Simulation summary

ωB97X-D3(BJ) predicts that the product complex of the gas-phase protolysis Al(N(CH3)2)3 + HCl → Al(N(CH3)2)2Cl + HN(CH3)2 (singlet state) has an Al–N separation for the bond that undergoes scission in the reaction of 2.03 angstrom, a Mayer bond order for the aluminum–nitrogen bond that undergoes cleavage in the reaction of 0.56, a H–Cl separation for the bond that undergoes scission in the reaction of 3.09 angstrom, a Mayer bond order for the hydrogen–chlorine bond that undergoes cleavage in the reaction of 0.00, an Al–Cl separation for the bond created by the reaction of 2.16 angstrom and a Mayer bond order of the Al–Cl bond formed in the reaction of 1.07.
ωB97X-D3(BJ) predicts that an intermediate of the gas-phase ligand exchange Cu(Me-amd) + AlH3 → CuH + AlH2(Me-amd) (singlet, with both the old and the new bonds; Me-amd: N,N'-dimethylacetamidinate) has an Al–N separation for the bond created by the reaction of 1.94 angstrom and a Mayer bond order of the Al–N bond formed in the reaction of 0.68.
B3LYP-D4/C-PCM gives the second intermediate in the aqueous cleavage of the Al-N bond of Al(OH)2(H2O)-NHAl(OH)2(H2O) (a cluster model of AlN) by two HF (3 further explicit waters, etchant at 1 mol/L, its parts already together, a path on which the metal first binds the new group; at this point: with the bond whole and a new group other than water on the metal) a r(Al–N_leaving) of 2.015 angstrom.
B3LYP-D4/C-PCM gives the second transition state in the aqueous cleavage of the Al-N bond of [Al(OH)3-NH2]⁻ (a cluster model of AlN in an alkali) by H2O2 (keeping its O-O bond) (3 further explicit waters, etchant at 1 mol/L, a path on which the metal first binds the new group; at this point: Al-N breaks) a r(Al–N_leaving) of 3.088 angstrom and a modulus of the imaginary frequency ω$_{i}$ of 124 cm^-1.